Calculations on cubic AgLaZn<sub>2</sub> in Fm-3m with HSE06 hybrid DFT yield a density of states within about 0.2 eV of the Fermi level of 0.354 states/eV per atom and a mean Fermi velocity of 5.032 10⁵ m/s.
Calculations on Ti2ZnN in P63/mmc (-1% biaxial strain in the (0001) plane) with DFT (PBEsol) yield a density of states within about 0.2 eV of the Fermi level of 0.575 states/eV per atom, an energy relative to the unstrained cell of 2.728 meV/atom and a mean in-plane stress, positive in tension of -3.051 GPa.
Calculations on SrMg2Pd in Cmcm with DFT (PBEsol) (remark: doubtful: the k-mesh, or the interpolation on it, may be too coarse) yield a density of states within about 0.2 eV of the Fermi level of 0.614 states/eV per atom.
With r2SCAN-L, we obtain for tetragonal BaNPt in P4<sub>2</sub>/mmc a density of states within about 0.2 eV of the Fermi level of 0.318 states/eV per atom.
With DFT (PBEsol), we obtain for orthorhombic B<sub>4</sub>Nb<sub>3</sub> in Immm ((010) biaxial strain, ε = +1.6%) a density of states within about 0.2 eV of the Fermi level of 0.290 states/eV per atom, an energy relative to the unstrained cell of 9.264 meV/atom and a mean in-plane stress, positive in tension of 9.050 GPa.
With TM, we obtain for tetragonal BaMg<sub>4</sub>Sr<sub>4</sub> in I4/mmm (remark: doubtful) a density of states within about 0.2 eV of the Fermi level of 1.095 states/eV per atom.
With optB88-vdW, we obtain for tetragonal ordered Ti<sub>0.8</sub>Zr<sub>0.2</sub>Fe in P4/mmm (at 6 GPa) a density of states within about 0.2 eV of the Fermi level of 0.425 states/eV per atom.
Calculations on HfZr3N4 in C2/m (+1.5% uniaxial strain along [100]) with rev-vdW-DF2 yield a density of states within about 0.2 eV of the Fermi level of 0.321 states/eV per atom.
With r2SCAN meta-GGA, we obtain for MoFe3 in Cmcm (remark: doubtful) a density of states within about 0.2 eV of the Fermi level of 0.712 states/eV per atom, a spin polarisation near the Fermi level of 30.42 % and a largest spin moment on one atom of 2.631 μB.
With r2SCAN+SOC, we obtain for hexagonal Cd<sub>2</sub>N<sub>4</sub>VW in P-6m2 a density of states within about 0.2 eV of the Fermi level of 0.262 states/eV per atom, a largest spin moment on one atom of 0.939 μB and a largest orbital moment on one atom, in size of 0.009 μB.
With HSE06 hybrid DFT, we obtain for cubic NbRh<sub>2</sub> in Fd-3m (constrained to the NbCo<sub>2</sub> lattice) a density of states within about 0.2 eV of the Fermi level of 0.802 states/eV per atom, a shear modulus (Hill average) of 210.2 GPa, a Young's modulus (Hill average) of 568.5 GPa, an elastic constant C11 of 849.2 GPa, an elastic constant C12 of 536.9 GPa and an elastic constant C44 of 256.5 GPa.
Calculations on tetragonal Co<sub>2</sub>GaMn<sub>4</sub>Si in P-4m2 (+2.4% biaxial strain in (001), no Poisson relaxation) with r2SCAN meta-GGA (remark: doubtful: the run may have ended in a false, metastable or unconverged electronic or spin state) yield a density of states within about 0.2 eV of the Fermi level of 0.789 states/eV per atom, a spin polarisation near the Fermi level of -45.09 % and a largest spin moment on one atom of 3.249 μB.
Calculations on Ba2HfNbO6 in Fm-3m (+1% biaxial strain in the (111) plane) with HSE06 hybrid DFT yield a density of states within about 0.2 eV of the Fermi level of 0.179 states/eV per atom.
Calculations on trigonal Mn<sub>2</sub>Rh<sub>3</sub>Sb in P-3m1 with DFT-LDA yield a density of states within about 0.2 eV of the Fermi level of 0.643 states/eV per atom, a spin polarisation near the Fermi level of -10.89 % and a largest spin moment on one atom of 3.831 μB.
With r2SCAN meta-GGA, we obtain for rhombohedral In<sub>2</sub>N<sub>3</sub>Zr<sub>5</sub> in R-3m (constrained to the Ti<sub>5</sub>In<sub>2</sub>N<sub>3</sub> lattice) a density of states within about 0.2 eV of the Fermi level of 0.319 states/eV per atom.
Calculations on rhombohedral Au<sub>2</sub>CuSn<sub>4</sub> in R-3m with DFT (PBEsol) yield a density of states within about 0.2 eV of the Fermi level of 0.406 states/eV per atom, a shear modulus (Hill average) of 19.58 GPa, a Young's modulus (Hill average) of 54.51 GPa, an elastic constant C11 of 105.7 GPa, an elastic constant C12 of 76.94 GPa and an elastic constant C13 of 66.99 GPa.
Calculations on rhombohedral Al<sub>3</sub>CoW<sub>2</sub> in R-3m ((0001) biaxial strain, ε = -3%) with r2SCAN meta-GGA yield a density of states within about 0.2 eV of the Fermi level of 0.273 states/eV per atom, an energy relative to the unstrained cell of 37.21 meV/atom and a mean in-plane stress, positive in tension of -15.37 GPa.
With HSE06 hybrid DFT, we obtain for tetragonal Al<sub>4</sub>Fe<sub>3</sub>Mn in P4/mmm (remark: doubtful: it relaxed to a cell whose proportions differ from the given one's by over 8%) a density of states within about 0.2 eV of the Fermi level of 0.290 states/eV per atom, a spin polarisation near the Fermi level of -49.57 % and a largest spin moment on one atom of 3.946 μB.
Calculations on PbTi2NbO6 in Fm-3m (at 8 GPa) with WC (remark: doubtful: a missing or small moment may come from starting with too little spin, or none) yield a density of states within about 0.2 eV of the Fermi level of 0.637 states/eV per atom and a largest spin moment on one atom of 0.000 μB.
Calculations on tetragonal Ir<sub>3</sub>Y<sub>2</sub>Zr in P4/mmm ((001) biaxial strain, ε = +1%) with r2SCAN meta-GGA (remark: doubtful) yield a density of states within about 0.2 eV of the Fermi level of 0.520 states/eV per atom and an energy relative to the unstrained cell of 2.958 meV/atom.
With r2SCAN meta-GGA, we obtain for trigonal Al<sub>2</sub>FeHf<sub>4</sub>O in P-3m1 a density of states within about 0.2 eV of the Fermi level of 0.559 states/eV per atom, a spin polarisation near the Fermi level of 13.61 % and a largest spin moment on one atom of 2.062 μB.
With LAK, we obtain for cubic ClF<sub>3</sub>Ta in Pm-3m (constrained to the VF<sub>3</sub>Cl lattice) a density of states within about 0.2 eV of the Fermi level of 0.338 states/eV per atom.
Calculations on TiAl2 in Cmmm (at 4.5 GPa) with r2SCAN-L yield a density of states within about 0.2 eV of the Fermi level of 0.416 states/eV per atom.
With HSE03, we obtain for Sc3Li4 in I4/mmm a density of states within about 0.2 eV of the Fermi level of 0.768 states/eV per atom.